Computed values

We ran r2SCAN+rVV10 on rev-vdW-DF2 geometries on an ordered monolayer of the sulfonic acid C8H18O3S (R-SO3H → RSO3* + ½ H2, R = octyl) on bare Co(0001) (remark: this kind of calculation missed its lab check) and found that its surface coverage that minimizes the energy per molecule (out of 3.17, 3.81 and 4.76) is 4.76 molecules/nm².
We ran BEEF-vdW on rev-vdW-DF2 geometries on an ordered monolayer of the silanetriol C6H8O3Si (O-H* + R-Si(OH)3 → O-Si(OH)2R* + H2O, R = phenyl) on OH-terminated α-Al2O3(0001) with a bridging OH density of 15.3 nm⁻² (remark: this kind of calculation missed its lab check; the silanes aren't cross-linked) and found that its most favorable packing density by energy per molecule (3.41 or 5.11) is 3.41 molecules/nm².
When an ordered monolayer of the carboxylic acid C12H24O3 (R-COOH → RCOO* + ½ H2, R = 11-hydroxyundecyl) on bare Mo(110) is calculated with r2SCAN+rVV10 on rev-vdW-DF2 geometries (remark: this kind of calculation missed its lab check; at one density or more, a carboxylate has bent over, and binds through its carbon too), the surface coverage that minimizes the energy per molecule (out of 3.58, 4.09 and 4.77) is 3.58 molecules/nm².
We ran BEEF-vdW on rev-vdW-DF2 geometries on an ordered monolayer of the alkyne C10H18 (R-C≡CH → RCC* + ½ H2, R = octyl) on pristine TiN(100) (remark: this kind of calculation missed its lab check) and found that its surface coverage that minimizes the energy per molecule (out of 3.2, 3.74 and 4.48) is 4.48 molecules/nm².